{"compound": "HfZr2TiO8", "space_group": "R-3m", "method": "r²SCAN", "remark": "doubtful: it includes the strain energy of another functional's geometry", "formation energy [eV per atom]": -3.6}
{"compound": "CoNiGeSi", "space_group": "No. 26", "system": "-1.5% [100] uniaxial strain", "method": "PBEsol", "volume [Å³ per atom]": 12}
{"compound": "Mn3PdN antiperovskite", "method": "SevenNet-0 (machine-learned potential)", "remark": "not the ground state", "shear modulus (Hill average) [GPa]": 35.82, "Young's modulus (Hill average) [GPa]": 94.46, "elastic constant C11 [GPa]": 154.1, "elastic constant C12 [GPa]": 52.97, "elastic constant C44 [GPa]": 28.37}
{"compound": "ordered W0.5Mo0.5N", "space_group": "No. 156", "system": "shear strain of +1.8% between the [11-20] and [1-100] directions", "method": "PET-MAD-S 1.6 (machine-learned potential)", "energy relative to the unstrained cell [meV/atom]": 1.307, "shear stress [GPa]": 2.429}
{"compound": "CsAlSiO4", "space_group": "No. 33", "system": "shear strain of +1.2% between the [010] and [001] directions", "method": "MACE-MPA-0 (machine-learned potential)", "energy relative to the unstrained cell [meV/atom]": 0.369, "shear stress [GPa]": 0.574}
{"compound": "cesium bismuth niobium chloride Cs4BiNbCl12", "space_group": "No. 166", "method": "PET-OMat-S (machine-learned potential)", "formation energy [eV per atom]": -1.8}
{"compound": "ordered SrZr0.25Ti0.75O3", "space_group": "No. 47", "system": "-0.5% equibiaxial strain in (010)", "method": "r²SCAN", "lattice constant a [Å]": 3.973, "lattice constant b [Å]": 5.627, "lattice constant c [Å]": 11.17, "density [g/cm³]": 5.170, "mean distance to the nearest neighbour [Å]": 2.108, "shortest distance from Zr to its first shell of neighbours [Å]": 1.987}
{"compound": "InGa3Al2N6", "space_group": "P3m1", "method": "PET-OMAD-S (machine-learned potential)", "formation energy [eV per atom]": -0.7}
{"compound": "ordered Hf0.5Ti0.5STe0.25Se0.75", "system": "two-dimensional structure, +1.5% uniaxial strain along the shortest lattice vector", "method": "r²SCAN", "calculated band gap [eV]": 0.3}
{"compound": "FeI3", "space_group": "P63/mcm", "method": "r²SCAN", "remark": "doubtful: it includes the strain energy of another functional's geometry", "formation energy [eV per atom]": -0.3}
{"compound": "GaAl3N4", "space_group": "P3m1", "method": "PBEsol", "lattice constant a [Å]": 3.130, "lattice constant c [Å]": 10.08, "density [g/cm³]": 4.013, "mean distance to the nearest neighbour [Å]": 1.902, "shortest distance from N to its first shell of neighbours [Å]": 1.897, "longest distance from N to its first shell of neighbours [Å]": 1.964}
{"compound": "ordered GaSe0.75S0.25", "system": "two-dimensional structure", "method": "HSE06@PBE", "calculated smallest direct gap [eV]": 2.980}
{"compound": "delta-TaN", "method": "rVV10", "mean Fermi velocity [10⁵ m/s]": 9.520}
{"compound": "body-centered cubic Si", "space_group": "No. 229", "method": "r²SCAN", "density of states within about 0.2 eV of the Fermi level [states/eV per atom]": 0.424, "mean Fermi velocity [10⁵ m/s]": 19.49}
{"compound": "ordered Ta0.5Nb0.5C", "space_group": "No. 174", "system": "-0.8% equibiaxial strain in (0001)", "method": "PBEsol", "lattice constant a [Å]": 5.201, "lattice constant c [Å]": 6.040, "density [g/cm³]": 10.49, "mean distance to the nearest neighbour [Å]": 2.152, "shortest distance from Nb to its first shell of neighbours [Å]": 2.148, "longest distance from Nb to its first shell of neighbours [Å]": 2.180}
{"compound": "calcium lead zirconium oxide CaPbZr2O6", "space_group": "No. 38", "method": "PBEsol", "hole mass (harmonic mean over directions) [m_e]": 0.687, "shear modulus (Hill average) [GPa]": 59.63, "Young's modulus (Hill average) [GPa]": 153.8, "Poisson's ratio (Hill average)": 0.290, "longitudinal speed of sound in a polycrystal [km/s]": 5.633}
{"compound": "bismuth niobium carbide BiNbC2", "space_group": "No. 160", "system": "constrained to the BiVC2 lattice", "method": "LDA", "remark": "doubtful: the gap is so narrow that the bands may be crossed or inverted", "calculated smallest direct gap [eV]": 0.752}
{"compound": "CsCl-type MgSc", "method": "r²SCAN", "volume [Å³ per atom]": 23}
{"compound": "NaCl-type LaP", "system": "-1.2% equibiaxial strain in (001)", "method": "RPBE", "lowest optical phonon at the zone centre (negative if imaginary) [cm⁻¹]": 130.7}
{"compound": "Ag2CuSn", "space_group": "Pmm2", "system": "+2% biaxial strain in the (001) plane, other dimensions held", "method": "PBE", "mean distance to the nearest neighbour [Å]": 2.898, "shortest distance from Cu to its first shell of neighbours [Å]": 2.910, "longest distance from Cu to its first shell of neighbours [Å]": 3.091}
{"compound": "Mg2VO4", "space_group": "Fd-3m", "method": "LDA", "volume [Å³ per atom]": 10}
{"compound": "Ba2ZrTiO6", "space_group": "Fm-3m", "method": "SevenNet-0 (machine-learned potential)", "remark": "without LO-TO splitting", "highest zone-center phonon [cm⁻¹]": 756}
{"compound": "Ga4As3Sb", "space_group": "Cm", "method": "GFN1-xTB (tight binding)", "volume [Å³ per atom]": 25}
{"compound": "TaMo3S8", "space_group": "Imm2", "system": "+1% uniaxial strain along [010]", "method": "PBE+D3(BJ)", "lattice constant a [Å]": 3.190, "lattice constant b [Å]": 24.13, "lattice constant c [Å]": 5.528, "density [g/cm³]": 5.661, "mean distance to the nearest neighbour [Å]": 2.411, "shortest distance from Mo to its first shell of neighbours [Å]": 2.407}
{"compound": "Cd2AsCl", "space_group": "No. 160", "system": "+0.8% equibiaxial strain in (0001)", "method": "WC", "volume [Å³ per atom]": 28}
{"compound": "InGaS2", "space_group": "P-3m1", "method": "PET-OMAD-S+D3(BJ) (machine-learned potential)", "formation energy [eV per atom]": -0.6}
{"compound": "MnFeNi6 intermetallic", "space_group": "No. 123", "system": "+0.5% equibiaxial strain in (100)", "method": "PET-OMat-S (machine-learned potential)", "energy relative to the unstrained cell [meV/atom]": 0.384, "mean in-plane stress, positive in tension [GPa]": 1.106}
{"compound": "ordered Sc0.5Ga0.5N", "space_group": "No. 123", "system": "at p = 6 GPa", "method": "PBEsol", "lowest optical phonon at the zone centre (negative if imaginary) [cm⁻¹]": 141.2}
{"compound": "ordered In0.5Al0.5N", "space_group": "No. 26", "method": "PBE", "volume [Å³ per atom]": 13}
{"compound": "Zr2Ge2TeO", "space_group": "No. 99", "system": "at p = 10 GPa", "method": "PBE", "remark": "doubtful: the average over energy may be far from the value at the Fermi level itself, and can even change the other way", "density of states within about 0.2 eV of the Fermi level [states/eV per atom]": 0.160}
{"compound": "δ-MoN", "space_group": "P63mc", "method": "PBE", "lattice constant a [Å]": 5.737, "lattice constant c [Å]": 5.665, "density [g/cm³]": 9.047, "mean distance to the nearest neighbour [Å]": 2.147, "expt.": "a = 5.725, c = 5.608 Å (hexagonal, N superlattice); MoN (hexagonal): density = 9.2 g/cm³ (298 K)"}
{"compound": "ordered Ga0.5Al0.5N", "space_group": "No. 160", "method": "r²SCAN", "remark": "doubtful: it includes the strain energy of another functional's geometry", "formation energy [eV per atom]": -1.1}